Calculated properties

ordered In0.4Al0.6As0.4Sb0.6 in R3m, no. 160 by TASK → computed band gap 1.09 eV
ordered InGaTe1.5Se1.5 in Cm, no. 8 by PBEsol+D3 → computed band gap 0.27 eV
AsAu2S4Sb in P1, no. 1 by DD-RSH-CAM → computed band gap 1.54 eV
LiNbO3-type MgO3Si by r2SCANh → computed band gap 7.40 eV [experimental value: MgO3Si (enstatite, Pbca): band gap 8.8 eV (300 K, normal-incidence specular reflectance)]
GeMoO2 in C2/m, no. 12, -3% biaxial strain in the (010) plane, other dimensions held by DFT-LDA → computed band gap 0.00 eV
AlIn3PAsSb2 in Cm by GGA-PBEsol → computed band gap 0.00 eV
ordered In0.25Al0.75P0.5Sb0.5 in Cm, no. 8, +2% biaxial strain in the (001) plane, other dimensions held by HSE → computed band gap 1.57 eV
ordered CuIn0.5Ga0.5SeTe in C2, no. 5 by HSE → computed band gap 1.01 eV
Ag2CaPbCl6 in R3 by GGA-PBEsol → computed band gap 2.70 eV
AuBaGaZn2 in Imm2, no. 44 by GGA-PBEsol → computed band gap 0.00 eV
RbCsCaH4 in I4mm by evGW0@r2SCAN → computed band gap 6.18 eV
SrPdCuGe2 in I-4m2, at 8 GPa by HSE → computed band gap 0.00 eV
GaInMgO4 in R3m, no. 160, -3% biaxial strain in the (0001) plane, other dimensions held by HSE → computed band gap 4.16 eV
Al3NP2 in I-4m2, no. 119 by GW (G0W0 from PBE) → computed band gap 1.74 eV
AlCu2Rh in F-43m, no. 216 by HSE → computed band gap 0.00 eV
CY2 in Cmcm, no. 63 by HSE → computed band gap 0.00 eV [experimental value: CY2 (R-3m): band gap 0 eV (metallic, no gap)]
PbPo in F-43m by PBEsol+SOC → computed band gap 0.00 eV
Fe2Na2OTe2 in I4/mmm, no. 139 by EV93 → computed band gap 0.00 eV
Ba2CdO6Se in Fm-3m, no. 225 by MN12-SX → computed band gap 2.06 eV
As3Mg2PPbSi in P1, no. 1 by DD-RSH-CAM → computed band gap 1.30 eV
Y2ZrC3 in C2/m by HSE → computed band gap 0.00 eV
GaIn4LuN6 in C2/m, no. 12 by HSE → computed band gap 1.18 eV
AgCa2GaRh in Imm2, no. 44, on the lattice of Ca2RhCuGa by r2SCAN+SOC → computed band gap 0.00 eV
InLi2O4Rh in P2/m, no. 10 by DD-r2SCANH → computed band gap 3.87 eV
MgZn2As2 in C2/m by DFT-LDA → computed band gap 0.00 eV
InGaSSe in P63mc, +1.5% shear strain between [1-100] and [0001] by HSE06+D3 → computed band gap 1.66 eV
GaAlBAs3 in Imm2 by GGA-PBEsol → computed band gap 0.60 eV
Mg5O6Zn in P-6m2, no. 187, +1% biaxial strain in the (11-20) plane by GGA-PBEsol → computed band gap 2.56 eV
InAl2SbAs2 in Cm by PBEsol+D3(BJ) → computed band gap 0.71 eV
Al6As5Sb in P3m1, no. 156 by WC → computed band gap 0.46 eV
KLi2P in Fm-3m, no. 225 by optPBE-vdW → computed band gap 2.17 eV
cubic inverse perovskite GeOSr3 by SOGGA → computed band gap 0.00 eV